Computed values

We ran transition-state theory on r2SCAN+rVV10 (no better than guessing on published processes) on the initial uptake of bis(ethylcyclopentadienyl)ruthenium after the inhibitor iodoethane (100 Pa; a layer with a one-molecule gap in each cell wherever it stays) on bare Ru(0001) versus methylated amorphous SiO2 (a model of SiOCH), with 2.8 Si-CH3 and 1.4 OH per nm² (precursor at 10 Pa) (remark: this method missed its lab check on sticking probabilities; first steps on ideal surfaces, not a film's selectivity; one patch of a glass that a learned potential made; the slab may have a lower form; this approach missed its lab check on selectivity; uptake on Ru(0001) may be too high; uptake on SiOCH may be too high) and found that its log10 of the ratio of the uptake rate on Ru(0001) to that on SiOCH at 250 °C is 18.6 and its log10 of the ratio of the uptake rate on Ru(0001) to that on SiOCH at 350 °C is 15.6.